{"formula": "the gas-phase dissociative electron attachment e⁻ + SnHF → SnH⁻ + F", "xc": "ωB97M-V//ωB97X-D3(BJ)", "remark": "not checked against measurements", "0 K thermochemical limit for the reaction [eV]": 3.84}
{"formula": "amorphous In-Ga-Zn oxide (In:Ga:Zn = 5:1:3)", "case": "O atom (neighbours Zn at 2.02 Å (which has 5 O), In at 2.15 Å (6 O), In at 2.22 Å (6 O), In at 2.22 Å (6 O); 2.43 Å from the defect) at interstitial H (charge 0; as H on metal; nearest metals Zn at 1.7 Å, In at 2.7 Å, In at 2.9 Å, Zn at 2.9 Å and In at 3.5 Å)", "xc": "HSE06 on r²SCAN geometries", "remark": "a learned potential made the glass; the structure isn't a minimum in HSE06; this form is never the stable one in HSE06", "l = 0 component of the spin population in the atom's PAW augmentation sphere [electrons]": 0.006, "p component of the local spin magnetization in the PAW sphere [electrons]": 0.098}
{"formula": "Sc(MeCp)3 adsorbed on α-cristobalite SiO2(101) with 4.9 single silanols per nm²", "case": "coverage 0.61 per nm², intact", "xc": "r²SCAN+rVV10", "remark": "partly dissociated, with a bond stretched by over 18%", "surface deformation energy [eV]": 0.28, "E_def(adsorbate) [eV]": 0.52, "interaction energy (E_int) of the distorted fragments, adsorbate and surface [eV]": -1.97, "E_ads,nl (nonlocal dispersion part of the adsorption energy) [eV]": -0.62}
{"formula": "molybdenum", "sg": "Im3̄m", "case": "unsupported (110) film with a thickness of 1.78 nm, made, slab of 8 atomic layers, ordered N adlayer (7.1 atoms/nm²) on the top surface, 300 K, transport along [11̄1̄]", "xc": "RPBE on rescaled r²SCAN geometries", "remark": "not checked against measurements", "width-normalised ballistic conductance for a chemical potential shift of -0.2 eV [G₀/nm]": 22.5, "width-normalised ballistic conductance for a chemical potential shift of -0.1 eV [G₀/nm]": 22.6, "width-normalised ballistic conductance for a chemical potential shift of +0.1 eV [G₀/nm]": 22.6, "width-normalised ballistic conductance for a chemical potential shift of +0.2 eV [G₀/nm]": 24.3}